DFT results

We ran DFT (r2SCAN) on In on Zn's site next to a vacancy of Zn in zinc-blende ZnSe (space group F-43m) (charge -1) and found that its Bader charge of Se (one atom 1.4 Å from the defect's centre) is -0.69 e, its Bader charge of Se (mean over 2 atoms 3.0 Å from the defect's centre) is -0.73 e, its Bader charge of Se (mean over 2 atoms 3.3 Å from the defect's centre) is -0.80 e, its Bader charge of Zn (mean over 2 atoms 3.4 Å from the defect's centre) is 0.79 e, its Bader charge of Se (one atom 4.0 Å from the defect's centre) is -0.74 e and its Bader charge of Zn (mean over 2 atoms 4.4 Å from the defect's centre) is 0.79 e.